formula, system, theory, remark, C 1s binding energy shift relative to C bonded to 3 H and C in gas-phase ethanethiol [eV]
"dried a-SiO2 with strained, exposed Si atoms and 1.4 free OH groups per nm²", "C atom (in C2H5S; bonded to 3 H and C) of reacted EtSH (split into C2H5S (on Si) and H (on O)), coverage 0.69 per nm²", PBEsol ΔSCF on r²SCAN+rVV10 geometries, "not checked against measurements; one small patch, and a learned potential made the glass; the surface is metastable, as it has a lower form; other products may be lower", -0.95